revPBE run on iridium disulfide (Pnnm, orthorhombic) finished: calculated band gap = 0.00 eV; vs measured: IrS2 (orthorhombic, Pnma): optical gap 0.9 eV (polycrystal, p-type)
AM05 run on CuCo (P3m1, trigonal), +1% equibiaxial strain in (0001) finished: calculated band gap = 0.00 eV
revPBE run on InLaSr2 (Fm-3m, cubic) (remark: doubtful: it includes the strain energy of another functional's geometry) finished: formation energy = 0.05 eV per atom
DFT (PBEsol) run on ordered YTa0.5Nb0.5O4 (P2, monoclinic) finished: volume = 12.1 Å³ per atom
DFT (LDA) run on ordered Ge1.5Si1.5N4 (R3, rhombohedral) (remark: doubtful) finished: hole mass (harmonic mean over directions) = 1.446 m_e
DFT (PBEsol) run on SrBa2SeO6 (R-3, rhombohedral), using the Ba2SrTeO6 cell parameters finished: static dielectric constant = 27.3
AM05 run on CuAu-ordered GaInSb2 (P-4m2) finished: volume = 31.7 Å³ per atom
PET-MAD-S 1.6 (machine-learned potential) run on ZrSrN2 (R-3m, rhombohedral), -2.4% equibiaxial strain in (0001) finished: energy relative to the unstrained cell = 20.41 meV/atom, mean in-plane stress, positive in tension = -9.723 GPa
rev-vdW-DF2 run on Sn5CdO6 (P4mm, tetragonal), using the MgSn5O6 cell parameters (remark: doubtful: the gap is so narrow that the bands may be crossed or inverted) finished: calculated band gap = 0.07 eV
PET-OMAD-S (machine-learned potential) run on Au2In3Sn (R3m), +0.5% uniaxial strain along [1-100] finished: energy relative to the unstrained cell = 0.053 meV/atom, uniaxial stress, positive in tension = 0.158 GPa
WC run on HfB2 (P6/mmm), on the lattice of AlB2 finished: density of states within about 0.2 eV of the Fermi level = 0.089 states/eV per atom
PBE+U run on NiCoNa2F6 (C2, monoclinic) finished: magnetic moment = 0.00 μB per atom
SevenNet-l3i5 (machine-learned potential) run on TaNb3Se8 (P2/m) finished: bulk modulus = 74 GPa
PBEsol+D3 run on Zn4S3O (Cm, monoclinic), -2.4% equibiaxial strain in (010) finished: volume = 16.7 Å³ per atom
DFT (LDA) run on Zn3AuNi3Pt (P-4m2, tetragonal) (remark: doubtful: the average over energy may be far from the value at the Fermi level itself, and can even change the other way) finished: density of states within about 0.2 eV of the Fermi level = 0.668 states/eV per atom
DFT (PBEsol) run on Ta4ZrC5 (R-3m, rhombohedral), -3% equibiaxial strain in (0001) finished: density of states within about 0.2 eV of the Fermi level = 0.282 states/eV per atom, energy relative to the unstrained cell = 41.00 meV/atom, mean in-plane stress, positive in tension = -20.11 GPa